Simulation summary

Q: What does hybrid DFT (HSE06) give for an O vacancy with added N near the interface of orthorhombic Hf0.5Zr0.5O2(100) on amorphous Al2O3 (0.7 Å into the amorphous Al2O3 from interface 1) (remark: one site in one model; this method missed its lab check)?
A: The isotropic N-14 hyperfine coupling of the atom with the most spin (charge state 0) is 18.1 MHz.

Task: estimate the hybrid DFT (HSE06) result for V_O with added N near the a-La2O3/a-SiO2 interface (at a depth of 0.5 Å in amorphous La2O3 from interface 1) (remark: one site in one model; this method missed its lab check).
Answer: isotropic N-14 hyperfine coupling of the atom with the most spin (charge state +2) 24.6 MHz

Q: What does hybrid DFT (HSE06) give for a Ga vacancy near the SiO2 interface on both polar faces of GaN (6.0 Å deep in GaN from interface 1, the Ga-polar (0001) face of GaN in contact with SiO2, 4-fold N coordinated) (remark: one site in one model; this method missed its lab check)?
A: The isotropic N-14 hyperfine coupling of the atom with the most spin (charge state -1) is 19.1 MHz.

Q: What does hybrid DFT (HSE06) give for Ga vacancy (V_Ga) near the heterojunction of pseudomorphic Al0.5Ga0.5N with GaN(0001) (6.2 Å deep in GaN from interface 1, the Ga-polar (0001) face of GaN in contact with Al0.5Ga0.5N, 4-fold N coordinated) (remark: one site in one model; this method missed its lab check)?
A: The isotropic N-14 hyperfine coupling of the atom with the most spin (charge state -1) is 18.8 MHz.